Calculated properties

Formula	Space group	Case	Theory	Remark	Result	experimental value
Ga2AlAs2Sb(1 0 0) surface	Imm2	film thickness 6.3 Å	GGA-PBE	-	valence band maximum below the vacuum level 4.82 eV	-
ScAlO3	R32	Ga substituting for Al, 1 in 8	GGA-PBEsol	-	unit-cell edge length a 5.079 Å; unit-cell edge length c 13.61 Å; doped-site bond distance d_avg, averaged over the 6 nearest neighbours 2.021 Å; volumetric strain based on volume per atom 0.750 %	-
HfZr2TiN4	Cmmm	-	GGA-PBE	-	mean density of states in a window of roughly ±0.4 eV centred on E_F 0.387 states/eV per atom	-
rock-salt ZrN	Fm-3m	(110) surface, 6.4 Å film	LDA	-	surface energy σ 3.14 J/m²	-
NiRu	P4/mmm	(110) surface, 9.0 Å film	r2SCAN+rVV10	-	electron work function 4.93 eV	-
MgCd3Te4(11-20) surface	R3m	film thickness 9.2 Å	GGA-PBEsol	-	CBM depth below vacuum 3.77 eV	-
B11 TiCu(0 0 1) surface	-	film thickness 11.8 Å	GGA-PBE	-	average nearest-neighbor distance ⟨d_NN⟩ 2.593 Å; film thickness t from the outermost nuclear positions 9.960 Å; minimum interatomic distance 2.562 Å	-
Ta	Im-3m	(110) surface, 11.7 Å film	LDA	doubtful: it includes the strain energy of another functional's geometry	surface energy σ 2.62 J/m²	Ta (bcc, Im-3m): mean surface energy 2.8 J/m²